DFT results

At the r2SCAN level, ScNi4In (#216) shows an electron-phonon coupling constant λ of 0.246 and an electrons' mean free path at 300 K of 5.284 nm.

At the r2SCAN level, SrGa2SiN4 (#121) shows a theoretical smallest direct gap of 1.883 eV.